Computed values

Calculations on zincblende BeSe (space group F4̄3m, No. 216) with r2SCAN's harmonic phonons yield a fixed-lattice zero-point renormalisation (ZPR) of the bandgap using r2SCAN phonons of -153 meV and a band gap renormalization at 300 K (fixed lattice, r2SCAN phonons) of -205 meV.
With DFT-r2SCAN, we obtain for V5Al2C3 (space group R-3m) a magnetization M of 0.00 μ_B/atom.
With DFT-r2SCAN, we obtain for the (0001) surface of Fe₇Mn₂ (space group P3̄m1, No. 164) a surface energy of 2.31 J/m^2.
With r2SCAN+rVV10, we obtain for LuP3O9 (space group Cc) a modulus of elasticity in shear of 30 GPa and a Young modulus of 72 GPa.
With DFT-r2SCAN, we obtain for Na2CeO3 (space group C2/c) a magnetization M of 0.00 μ_B/atom.
With PBEsol+DMFT at 600 K, paramagnetic, we obtain for MgFeGaO4 (space group P4122) (double counting: following, bands: pbesol, kelvin: 600) a calculated energy gap of the paramagnetic state from dynamical mean-field theory of 3.9 eV, a largest persistent on-site moment along one axis in the paramagnetic DMFT solution of 4.72 μ_B and a largest instantaneous local magnetic moment along one axis from DMFT of 4.74 μ_B.
Calculations on Cu₉Mn₃Nd₂As₇ (space group P6̄, No. 174) with DFT-r2SCAN (remark: 4f moments left out; the magnetic order is undecided) yield a magnetization M of 0.23 μ_B/atom.
With HSE06 fit to orders, we obtain for VOF₂ (space group Cc, No. 9) (transition: Néel) a Néel temperature in the mean-field approximation from a fit to HSE06 energies of magnetic configurations of 23 K, a Curie-Weiss temperature from HSE06 energy mapping of -18 K, a magnon bandwidth W from a fit to HSE06 energies of magnetic configurations of 13 meV and a magnon velocity from HSE06 energy mapping of 4.2 km/s.
Calculations on Ga₂CoHf₆ (space group P6̄2m, No. 189) with the RPA on formation and cohesion (on r2SCAN's orbitals) (remark: from ferromagnetic hcp Co) yield a RPA formation energy of -0.36 eV atom⁻¹.
Calculations on Fe₅Mn₃ (space group Cmmm, No. 65) with PBEsol+DMFT at 600 K with a fixed double counting yield a smaller of the magnetic-ion shares of the valence and conduction band edge states in DMFT, taken as 0 when no gap exists or a wide band sets it of 0.00 % and an average long-lived magnetic moment of the Mn atoms from DMFT of 2.77 μ_B.
Calculations on AlGaCu₂S₄ (space group I4̄, No. 82) with DFT-r2SCAN yield a modulus of elasticity in shear of 39 GPa and a Young modulus of 101.2 GPa.
With r2SCAN+U+rVV10, we obtain for Mn₃Se₄O₁₂ (space group P2₁/c, No. 14) a modulus of elasticity in shear of 29 GPa and a Young modulus of 71 GPa.